Simulation summary

gaseous HfCl4(NCMe), name: (acetonitrile)tetrachlorohafnium | B2GP-PLYP-D3(BJ)//ωB97X-D3(BJ) (remark: not checked against measurements) | VIE 10.74 eV | IE_ad 9.64 eV | vertical electron affinity (VEA) 0.17 eV | electron affinity E(optimized neutral) − E(optimized anion) 1.18 eV | VDE of the anion 2.76 eV
gaseous SiF2, name: silicon difluoride | B2GP-PLYP-D3(BJ)//ωB97X-D3(BJ) | VIE 11.07 eV | IE_ad 10.64 eV | electron affinity E(optimized neutral) − E(optimized anion) 0.27 eV
gaseous Zr(OH)3, name: trihydroxozirconium | B2GP-PLYP-D3(BJ)//ωB97X-D3(BJ) (remark: not checked against measurements) | VIE 6.52 eV | IE_ad 6.35 eV | vertical electron affinity (VEA) 0.19 eV | electron affinity E(optimized neutral) − E(optimized anion) 0.28 eV | VDE of the anion 0.79 eV
gaseous PMe2(NCO), name: (isocyanato)dimethylphosphine | r2SCAN-D4//ωB97X-D3(BJ) (remark: not checked against measurements) | VIE 8.64 eV | IE_ad 7.94 eV
gaseous AlMe2(vinyl), name: dimethyl(vinyl)aluminium | PBE0-D3(BJ)//ωB97X-D3(BJ) (remark: not checked against measurements) | VIE 9.50 eV | IE_ad 8.68 eV
gaseous Sb(vinyl)2, name: divinylantimony | ωB97M-V//ωB97X-D3(BJ) (remark: not checked against measurements) | VIE 7.21 eV | IE_ad 7.18 eV | vertical electron affinity (VEA) 1.16 eV | electron affinity E(optimized neutral) − E(optimized anion) 1.29 eV | VDE of the anion 1.28 eV
gaseous GeCl2(CO), name: carbonyldichlorogermanium | CCSD(T)//ωB97X-D3(BJ) (remark: not checked against measurements) | VIE 10.16 eV | IE_ad 9.55 eV | vertical electron affinity (VEA) 0.57 eV | electron affinity E(optimized neutral) − E(optimized anion) 1.31 eV | VDE of the anion 1.91 eV
gaseous ZnMe(OCH2CF3), name: methyl(2,2,2-trifluoroethoxo)zinc | ωB97M-V//ωB97X-D3(BJ) (remark: not checked against measurements) | VIE 10.14 eV | IE_ad 9.64 eV | electron affinity E(optimized neutral) − E(optimized anion) 0.14 eV | VDE of the anion 1.20 eV
gaseous Zn(SiH3), name: (silyl)zinc | B2GP-PLYP-D3(BJ)//ωB97X-D3(BJ) (remark: not checked against measurements) | VIE 7.04 eV | IE_ad 6.78 eV | vertical electron affinity (VEA) 0.92 eV | electron affinity E(optimized neutral) − E(optimized anion) 1.21 eV | VDE of the anion 1.49 eV
gaseous La(SH), name: (sulfanyl)lanthanum | PBE0-D3(BJ)//ωB97X-D3(BJ) (remark: not checked against measurements; not a one-electron transition, so may not be a spectrum's first strong band) | VIE 5.59 eV
gaseous CoCl(NH2), name: amidochlorocobalt | PBE0-D3(BJ)//ωB97X-D3(BJ) (remark: not checked against measurements) | VIE 9.19 eV | vertical electron affinity (VEA) 1.51 eV | electron affinity E(optimized neutral) − E(optimized anion) 1.58 eV | VDE of the anion 1.75 eV
gaseous WHF4, name: tetrafluorohydridotungsten | CCSD(T)//ωB97X-D3(BJ) (remark: not checked against measurements) | VIE 9.52 eV | IE_ad 8.98 eV | vertical electron affinity (VEA) 1.61 eV | electron affinity E(optimized neutral) − E(optimized anion) 2.40 eV | VDE of the anion 2.92 eV